Computed values

DFT (r2SCAN) gives Ca3(AsO4)2 (C2/m) a m*h (26° off [101]) of 1.6 m_e, a hole effective mass along [010] of 6.8 m_e and a m*h (5° off [10−1]) of 19 m_e. DFT (r2SCAN) gives TlCuF5 (C2/c) an effective mass of holes normal to the (100) plane of 2.5 m_e, a mh* along c of 6.9 m_e and a hole effective mass along [010] of 24 m_e. r2SCAN+rVV10 predicts that Tl2Y2Te3S (P3m1) has a valence-band hole effective mass within the ab plane of 0.39 m_e and a mh* along c of 0.18 m_e. r2SCAN+U+rVV10 predicts that Ca3MnBr8 (R-3m) has a valence-band hole effective mass within the ab plane of 2.2 m_e and a mh* along c of 1.6 m_e.